DFT results

Within DFT-PBEsol, ordered Hf0.2Zr0.8Se2 (10-11) (R-3m) (thickness t = 8.5 Å) is found to have a surface energy of 0.16 J/m².
Within LAK, Ag3PS4 (100) (Pmn2_1) (thickness t = 15.1 Å) (remark: doubtful: it includes the strain energy of another functional's geometry) is found to have a surface energy of 0.33 J/m².
The (001) surface of θ-Al2O3 (C2/m) (11.0 Å film) was studied in PET-OMAD-S (machine-learned potential), where its surface energy equals 1.65 J/m². Measurements on Al2O3 (phase not stated) find a mean surface energy of 0.905 J/m² (polycrystal).
The (111) surface of Pd (Fm-3m) (4.5 Å film) was studied in DFT-PBEsol, where its surface energy equals 1.73 J/m². Measurements on Pd (fcc, Fm-3m) find a mean surface energy of 2.1 J/m².
La2CCl (11-20) (R-3m) (thickness t = 7.6 Å) was studied in DFT-PBE (remark: doubtful: it includes the strain energy of another functional's geometry), where its surface energy equals 0.99 J/m².
rock-salt MgS (001) (Fm-3m) (thickness t = 12.9 Å) was studied in DFT-PBEsol, where its surface energy equals 0.50 J/m².
anatase TiO2 (100) (I4_1/amd) (thickness t = 7.5 Å) was studied in PBE+U (remark: doubtful: it includes the strain energy of another functional's geometry), where its surface energy equals 0.58 J/m². When TiO2 (anatase, I41/amd) is measured, the mean surface energy is 0.74 J/m² (anhydrous surface).
Within DFT (LDA), the (11-20) surface of CuPt-ordered Ga2AsSb (R3m) (4.2 Å film) (remark: doubtful: it includes the strain energy of another functional's geometry) is found to have a surface energy of 0.56 J/m².
Within DFT-r2SCAN, La2Ni2In (100) (P4/mbm) (thickness t = 11.3 Å) (remark: doubtful: it includes the strain energy of another functional's geometry) is found to have a surface energy of 1.11 J/m².
Within DFT-PBEsol, the (11-20) surface of Co2AsI (P-6m2) (9.0 Å film) is found to have a surface energy of 0.62 J/m².
Within rigid-ion Morse (force field), the (100) surface of ZrTiO4 (Pmn21) (5.8 Å film) is found to have a surface energy of 0.63 J/m².
β-GaN (110) (thickness t = 11.3 Å) was studied in DFT-PBEsol, where its surface energy equals 1.94 J/m².
Within DFT-PBEsol, ZrRuN2 (11-20) (R-3m) (thickness t = 6.6 Å) is found to have a surface energy of 2.95 J/m².
Within DFT-PBEsol, PdZnAl (110) (F-43m) (thickness t = 4.1 Å) is found to have a surface energy of 1.20 J/m².
Li2AgCd (100) (F-43m) (thickness t = 6.9 Å) was studied in PBE+D3 (remark: doubtful: it includes the strain energy of another functional's geometry), where its surface energy equals 1.06 J/m².
Al (111) (Fm-3m) (thickness t = 20.9 Å) was studied in DFT-PBEsol, where its surface energy equals 0.94 J/m². When Al (Fm-3m) is measured, the mean surface energy is 1.08 J/m² (polycrystal).
Within DFT-PBEsol, the (11-20) surface of CoPtSi4 (R-3m) (7.7 Å film) is found to have a surface energy of 1.60 J/m².
Within DFT-r2SCAN, ordered Hf0.5Ti0.5N (110) (P4/mmm) (thickness t = 4.4 Å) is found to have a surface energy of 1.58 J/m².
ordered Ge0.5Si0.5O2 (010) (Cmmm) (thickness t = 15.3 Å) was studied in MACE-MPA-0 (machine-learned potential), where its surface energy equals 1.01 J/m².
Within PET-OMat-S (machine-learned potential), the (110) surface of Nb2Cr2CN (P4mm) (8.6 Å film) is found to have a surface energy of 1.56 J/m².
Y2Pd2Pb (100) (P4/mbm) (thickness t = 3.9 Å) was studied in rev-vdW-DF2 (remark: doubtful: it includes the strain energy of another functional's geometry), where its surface energy equals 1.37 J/m².
Within DFT-PBE, BaSn (001) (Cmcm) (thickness t = 9.5 Å) is found to have a surface energy of 0.51 J/m².
layered hexagonal ScN (11-20) (thickness t = 9.2 Å) was studied in DFT (LDA) (remark: doubtful: it includes the strain energy of another functional's geometry), where its surface energy equals 1.70 J/m².
Within DFT (LDA), PtSn4 (001) (Ccce) (thickness t = 9.8 Å) (remark: doubtful: it includes the strain energy of another functional's geometry) is found to have a surface energy of 0.91 J/m².
Within DFT (LDA), ordered CdS0.5Se0.5 (100) (Pmn2_1) (thickness t = 4.2 Å) is found to have a surface energy of 0.40 J/m².
Cd2PI (11-20) (P3m1) (thickness t = 6.5 Å) was studied in DFT-r2SCAN, where its surface energy equals 0.30 J/m².
Within r²SCAN+rVV10, the (11-20) surface of Pd2BiSb (P-6m2) (6.3 Å film) (remark: doubtful: it includes the strain energy of another functional's geometry) is found to have a surface energy of 1.01 J/m².
Pb6S5Se (10-10) (P-3m1) (thickness t = 7.3 Å) was studied in DFT-PBEsol, where its surface energy equals 0.43 J/m².
GeSe2 (110) (I-42d) (thickness t = 12.9 Å) was studied in DFT-PBE, where its surface energy equals 0.40 J/m².
δ1-MoN (11-20) (thickness t = 12.8 Å) was studied in WC (remark: doubtful: it includes the strain energy of another functional's geometry), where its surface energy equals 2.21 J/m².
Within DFT (LDA), fcc Rh (110) (thickness t = 8.0 Å) (remark: doubtful: it includes the strain energy of another functional's geometry) is found to have a surface energy of 2.99 J/m².
Within DFT-PBEsol, the (100) surface of TaNbN2 (Imm2) (8.7 Å film) is found to have a surface energy of 3.57 J/m².